* fluorinated monoclinic HfO2(-111), with 18.3 F per nm², reaction Hf* + F* + SiI4(g) → HfI* + SiFI3(g) at a top Hf atom (originally bonded to already come out onto the surface, 6.3 Å from its site, and has 6 F), in a rebuilt form of the surface, 1.31 nm² cell: RPBE//r2SCAN+rVV10 (remark: not checked against measurements; the surface has many rebuilt forms, and lower ones may exist; the surface is metastable, as it has a lower form) reaction energy of the ligand's uptake 0.26 eV